(001) LaAsO3 surface (P2_1/m, No. 11), 18.2 Å thick | GGA-PBEsol | computed energy band gap 2.62 eV
PdNi5 (C2/m, No. 12) | GGA-PBE | average DOS within approximately ±0.2 eV of the Fermi level 1.624 states/eV per atom | spin polarisation in the vicinity of the Fermi level -80.26 % | largest atomic spin magnetic moment 0.684 μB